Computed values

Q: What does PBEsol give for LaYMn4Si4 (Cmmm, orthorhombic)?
A: The vL (polycrystal) is 6.231 km s⁻¹, the isotropic aggregate VS is 3.502 km s⁻¹ and the θD from the mean sound velocity is 462.4 K.

Task: estimate the r²SCAN result for GePS (C2/m, monoclinic).
Answer: DOS near EF (about ±0.2 eV) 0.288 states/eV per atom

Q: What does PET-OMat-S (machine-learned potential) give for Sc4Pt2PdCu (R-3m, rhombohedral)?
A: The heat of formation is -0.9 eV/atom.

Task: estimate the PBEsol+D3(BJ) result for LiS (P63/mmc, hexagonal).
Answer: cell volume per atom 15 Å³/atom

Task: estimate the r²SCAN+rVV10 result for Zr5MnRh4 (P4/mmm, tetragonal).
Answer: cell volume per atom 17 Å³/atom

Task: estimate the PBEsol result for In2Al4P3As3 (P3m1, trigonal).
Answer: me* 0.36 m_e

Q: What does PET-OMAD-S (machine-learned potential) give for ZnTiO3 (I4/mcm, tetragonal)?
A: The cell volume per atom is 10 Å³/atom.

Q: What does LDA give for Tl2RbAsF6 (Fm-3m, cubic)?
A: The directionally averaged hole effective mass (harmonic mean) is 1.578 m_e.